Calculated properties

We ran rev-vdW-DF2 on the reaction Al(N(CH3)2)Br* → AlBr* + N(CH3)2* on Al-terminated γ-TiAl(110) and found that its Al-N bond length in the transition state (breaking bond) is 3.39 Å, its magnitude of the imaginary frequency at the transition state in the rigid-slab approximation is 66 cm^-1, its Q_ads^TS (Bader, net) is -1.12 e and its zero-point vibrational energy correction to the forward reaction barrier is -0.04 eV. When polar orthorhombic (Pca21) Hf0.5Zr0.5O2 with Ti on 6.25% of the cation sites ((111) film at +2% biaxial strain, one quasi-random Hf15Zr15Ti2O64 cell, uniform polarization reversal with the polar and spacer layers swapping roles) is calculated with r²SCAN (remark: not checked against measurements; another path to the same state is lower), the transition-state energy for polarization switching, relative to the initial polar state is 26.6 meV per formula unit. When the gas-phase reaction Ir(acac)(cod) + H2 → IrH(cod) + Hacac (acac: acetylacetonato, cod: 1,5-cyclooctadiene) is calculated with PBE0-D3(BJ) (remark: not checked against measurements), the ΔrH(298 K) is 179.4 kJ mol⁻¹ and the reaction entropy change at 298 K, 1 bar is 93 J/(mol K). We ran PBEsol on Ba-substituted polar orthorhombic ZrO2 with Ba on 3.12% of cation sites and 1.56% of the O sites vacant to compensate it (clamped to the polar phase's (111) plane at -2% biaxial strain, in its own lowest orientation, one quasi-random Zr31BaO63 cell) (remark: not checked against measurements) and found that its energy relative to the polar o-phase (Pca2_1) film is 0.0 meV per formula unit. When the sodium interstitial (Na_i) in monoclinic Al7InN8 (space group No. 8) (an ordered alloy) is calculated with DD-RSH-CAM, the nearest-neighbour distance dNN of Na (neighbour: N), charge +1 is 2.10 Å. When an isolated system of one neutral magnesium atom and one neutral arsenic atom (lowest electronic state found, the interaction energy over the bare nuclei's repulsion) is calculated with scalar-relativistic r²SCAN (remark: not checked against measurements), the Coulomb screening function at an internuclear distance of 1.1 Å is 0.00843, the Coulomb screening function at an internuclear distance of 1.2 Å is 0.00635, the Coulomb screening function at an internuclear distance of 1.3 Å is 0.00483, the Coulomb screening function at an internuclear distance of 1.4 Å is 0.00368, the Coulomb screening function at an internuclear distance of 1.5 Å is 0.00278 and the Coulomb screening function at an internuclear distance of 1.6 Å is 0.00199. We ran ωB97M-V//ωB97X-D3(BJ) on gaseous TaCl⁺ (cation of: tantalum monochloride) and found that its ground state multiplicity M is 4. We ran r²SCAN+rVV10 on trichloro(cyclopentadienyl)hafnium adsorbed on a full inhibitor layer of aniline (bound by aniline → C6H6N* + ½ H2; 2.0 per nm²), less one molecule per cell, on clean (110) surface of tungsten (1.48 nm² cell) and found that its closest approach of the molecule's Cl to any surface W atom is 2.52 Å, its closest approach of the molecule's Hf to any surface W atom is 2.79 Å, its precursor Hf height above the top non-hydrogen atom of the undisturbed layer is 0.1 Å and its total Bader charge of the adsorbed molecule is -0.83 e.